Computed values

When C_O–Si_Zr in baddeleyite (zirconium oxide) (charge +3, spin 1/2, on the O site with 3 Zr at a mean 2.09 Å, about C1 symmetry, nucleus: Zr with 7 O at 2.05 to 2.46 Å, 3.21 Å from the atom with the most spin) is calculated with PBEsol on HSE06 geometries (remark: the isotropic part is numerically unsure by about 3 MHz; the isotropic part lacks core polarization), the a_iso(⁹¹Zr) is -28.5 MHz. When Al_Zr–Ga_Hf in hafnium zirconate (Pc, no. 7) (polar orthorhombic phase, Hf and Zr in alternate (001) planes, charge -1, spin 1/2, about C1 symmetry, nucleus: Zr with 7 O at 2.01 to 2.42 Å, 2.42 Å from the atom with the most spin) is calculated with HSE06 hybrid DFT (remark: this charge is never the stable one; the isotropic part is numerically unsure by about 3 MHz; the isotropic part lacks core polarization), the a_iso(⁹¹Zr) is 6.85 MHz.